Simulation summary

compound, space group, system, functional, remark, result
K₂Ti₂O₅, C2/m, "(010) surface, d_slab = 7.5 Å", SevenNet-0+D3(BJ) (machine-learned potential), -, γ_surf 0.7 J m-2
Ba2MgS2I2, I4/mmm, -, PET-MAD-S 1.6 (machine-learned potential), -, lowest zone-center optical phonon frequency (negative if imaginary) 52.73 cm⁻¹
Ge₅SiC, Imm2, "In_Ge (site 7 of 10), 5% In doping", optPBE-vdW, -, density of states N(E) averaged over approximately EF ± 0.4 eV 0.148 states/eV per atom
Cu₂P, Fm3̄m, -, GGA-PBEsol, -, density of states N(E) averaged over approximately EF ± 0.2 eV 0.386 states/eV per atom; Fermi velocity averaged over the Fermi surface 7.866 10⁵ m/s; Hill-averaged shear modulus GH 50.44 GPa; polycrystalline Young's modulus (Hill) 134.8 GPa; elastic stiffness constant C11 190.3 GPa; elastic stiffness constant C12 110.9 GPa
AgHg₂GaSe₃S, Cm, -, PET-OMat-S (machine-learned potential), -, formation enthalpy -0.3 eV/atom
LiTl₂GaF₆, P3̄m1, -, r²SCAN, -, formation enthalpy -2.6 eV/atom
Ge₃N₄, I4₁/amd, "Fe_Ge (4-fold site), sublattice concentration 1/12", HSE, -, calculated largest gap near EF 1.419 eV; calculated electronic gap between occupied and empty levels 0.000 eV; total spin magnetic moment of the cell 4 Bohr magnetons; maximum atom-resolved spin moment 3.768 Bohr magnetons
ZrPbO₄, I4₁md, "(110) surface, d_slab = 7.4 Å", HSE, -, calculated bandgap 2.7 eV
CoS₂O₆F₂, P3̄, "neutral v_F, supercell size: 33 atoms", LDA+U, -, total spin magnetic moment of the cell 10 Bohr magnetons; maximum atom-resolved spin moment 2.740 Bohr magnetons
InGaAl₂B₂Sb₆, C2, -, r²SCAN, -, density 5.230 g cm⁻³; average nearest-neighbor distance 2.527 Å; cell length a 5.879 Å; lattice constant b 18.20 Å; c-axis lattice parameter 5.880 Å; β angle of the conventional unit cell 90.17 degrees
CsBaIrH6, F-43m, -, WC, doubtful, harmonic average of the effective mass of holes over crystal directions 7.668 m0
LaBi3, I4/mmm, "(100) surface, 7.1 Å film", LDA, doubtful, density of states N(E) averaged over approximately EF ± 0.2 eV 0.731 states/eV per atom
Ni₅Co₃Cu₃, Cm, -, MACE-MPA-0 (machine-learned potential), -, formation enthalpy 0.1 eV/atom
Ti5GeSi2, Fmmm, "Sn substituting for Si, 1 in 8", PET-OMat-S (machine-learned potential), -, substitutional energy 1.9 eV
Sc₂Ag₃, I4/mmm, "Cu_Ag (next to 9 Ag and 5 Sc), sublattice concentration 1/15", r²SCAN+SOC, -, density of states N(E) averaged over approximately EF ± 0.4 eV 0.622 states/eV per atom
Ba₂CuAu₄Sb₃, P4̄m2, -, HSE, -, calculated bandgap 0.0 eV
BiSbSe₃, -, freestanding sheet, GGA-PBEsol, -, average electron effective mass 0.11 m0
RuCo2CuAl4, P4/mmm, "Ga substituting for Co (site 1 of 2), 1 in 8", r²SCAN, -, density of states N(E) averaged over approximately EF ± 0.4 eV 0.356 states/eV per atom
ZnCrPO₅, P1̄, "neutral v_Zn, supercell size: 32 atoms", r²SCAN, -, average outward movement of the atoms coordinating the defect site 0.133 Å; maximum atomic displacement in the host lattice 0.206 Å
Ta₄Ru, C2/m, -, r²SCAN, -, density of states N(E) averaged over approximately EF ± 0.4 eV 0.633 states/eV per atom
Ca2Pt3AgGe4, P-4m2, "neutral Ca vacancy, 30-atom cell, from the pure elements", HSE, doubtful: it includes the strain energy of another functional's geometry, E_f 3.5 eV
Ti₂Mo₂CN₃, P3m1, "Nb_Ti (next to 3 C and 3 N), sublattice concentration 1/8", GGA-PBEsol, -, density of states N(E) averaged over approximately EF ± 0.4 eV 0.423 states/eV per atom; spin polarization near EF -1.83 %; total spin magnetic moment of the cell 1.304 Bohr magnetons; maximum atom-resolved spin moment 0.168 Bohr magnetons
FeRu₄CoAl₆, Amm2, -, r²SCAN+rVV10, not the ground state, density of states N(E) averaged over approximately EF ± 0.4 eV 0.449 states/eV per atom; spin polarization near EF -24.40 %; maximum atom-resolved spin moment 2.507 Bohr magnetons
Co₃PtNi₂, I4₁/amd, -, GGA-PBEsol, -, magnetic moment per atom 1.1 Bohr magnetons per atom